| compound | system | functional | remark | result |
|---|---|---|---|---|
| α-cristobalite SiO₂(101) surface with 4.9 single silanol groups per nm² | N atom (in a molecule with no bond to the surface; bonded to 2 C and Hf; one of 4 alike) of intact adsorbed Hf(NEtMe)4, coverage 0.61 × 10¹⁴ cm⁻² | PBEsol ΔSCF on r2SCAN+rVV10 geometries | not checked against measurements; at best metastable, as a reacted form is lower | core-level N 1s binding-energy shift (relative to N bonded to 2 C and Hf in gaseous Hf(NEtMe)4) 0.18 eV |
| hydroxylated monoclinic HfO2(001), with 7.6 bridging OH per nm² | N atom (bonded to 2 H and C, and to Hf of the surface; donating an H bond to O) of intact adsorbed aniline, coverage 0.95 per nm² | r2SCAN ΔSCF on r2SCAN+rVV10 geometries | not checked against measurements | core-level N 1s binding-energy shift (relative to N bonded to 2 H and C in gaseous aniline) -0.33 eV; initial-state part of the N 1s shift (relative to N bonded to 2 H and C in gaseous aniline) 1.15 eV; final-state (screening) part of the N 1s shift (relative to N bonded to 2 H and C in gaseous aniline) -1.48 eV |